Computed values

HSE06 run on CaPb2O2Cl2, In_{Pb} in a sheet, site fraction 1/10 (remark: doubtful) finished: electron affinity = 3.80 eV
r2SCAN+SOC run on monoclinic ZrSnS4 (No. 8), ultrathin sheet, 4L finished: electron affinity = 6.23 eV
PBEsol run on tetragonal ordered Sn0.5Ge0.5O2 (No. 109), (100)-oriented surface, 9.8 Å thin film (remark: doubtful: the cell isn't fully relaxed) finished: electron affinity = 6.39 eV
PBEsol run on Bi2SeO6 (Ccce), (110) surface, 8.0 Å film finished: electron affinity = 4.00 eV
LDA run on antifluorite Mg2Ge (No. 225), (111)-oriented surface, 11.0 Å thin film finished: electron affinity = 2.83 eV
optB86b-vdW run on CaZrP2 (R3m), (11-20) surface, 9.4 Å film finished: electron affinity = 4.06 eV
HISS run on trigonal HfZrVS6 (No. 149), ultrathin sheet, 1 ML (remark: doubtful) finished: electron affinity = 5.94 eV
HSE12 run on Y2Zr2O7 (C2/m), (010) surface, 14.1 Å film finished: electron affinity = 1.46 eV